First-principles data

clean Cu(111) vs. amorphous SiO2 with 4.1 OH/nm², initial uptake of Hf(NO3)4 after the inhibitor acetylacetone (enol) (100 Pa; a layer with a one-molecule gap in each cell wherever it stays), precursor at 10 Pa; transition-state theory on rev-vdW-DF2//r2SCAN+rVV10 (no better than guessing on published processes) (remark: this method missed its lab check on sticking probabilities; first steps on ideal surfaces, not a film's selectivity; one patch of a glass that a learned potential made; the slab has a lower form; this approach missed its lab check on selectivity; uptake on Cu(111) may be too high); orders of magnitude by which uptake on Cu(111) is faster than on SiO2 at 150 °C 4.7; orders of magnitude by which uptake on Cu(111) is faster than on SiO2 at 250 °C 5.0; orders of magnitude by which uptake on Cu(111) is faster than on SiO2 at 350 °C 5.2